Simulation summary

With DFT (PBE), we obtain for NbBiLi2S6 in R-3 (remark: doubtful: it includes the strain energy of another functional's geometry) a formation enthalpy of -0.57 eV per atom.

Calculations on Ru3LaSi2 in P6/mmm with rSCAN (remark: doubtful: it includes the strain energy of another functional's geometry) yield a formation enthalpy of -0.67 eV per atom.

Calculations on BC2N in Pmm2 (ε = +4.5% along [010], all other strain components zero) with HSE06@PBE yield a calculated band gap of 2.52 eV. Experimentally, unstrained BC2N (phase not stated) has a band gap of 2.0 eV.

With DFT (PBE), we obtain for InAlAg2Te4 in I-4 (+1.6% isotropic strain within the (001) plane) a volume per atom of 33.3 Å3/atom.

With SevenNet-0+D3(BJ) (machine-learned potential), we obtain for AlGaN2 in P3m1 (P3m1 ordering, 38% unlike pairs) a volume per atom of 10.9 Å3/atom.

With DFT (PBE), we obtain for Sn2Cu3Ag2Pd in Pm a volume per atom of 16.5 Å3/atom.

With DFT (PBE), we obtain for chalcopyrite CuGaTe2 in I-42d (-0.8% biaxial strain in the (001) plane) a lowest optical-branch frequency at the BZ center (negative for an imaginary mode) of 55.75 cm-1.

Calculations on AlGaP2 in P3m1 with MACE-MPA-0 (machine-learned potential) yield a volume per atom of 20.9 Å3/atom.

Calculations on 3R-MoS2 (ε = +2.4% along [11-20], all other strain components zero) with hybrid DFT (HSE06) yield a calculated band gap of 1.22 eV.

Calculations on SnMo3Te8 in Pmm2 (shear strain of +4.5% between the [100] and [001] directions) with rev-vdW-DF2 yield an avg. NN distance r_NN of 2.769 Å, a shortest center-to-vertex distance in the Mo coordination polyhedron of 2.712 Å and a maximum first-shell Mo–neighbour separation r_max of 2.867 Å.

With DFT (PBEsol), we obtain for tetragonal LiH2N (2 GPa) an electron effective mass m* of 0.56 m_0.

Calculations on pyrochlore Ti2La2O7 (-1% isotropic strain within the (001) plane) with hybrid DFT (HSE06) yield a calculated band gap of 4.46 eV. In the lab, unstrained Ti2La2O7 (P21) shows an optical gap of 4.0 eV.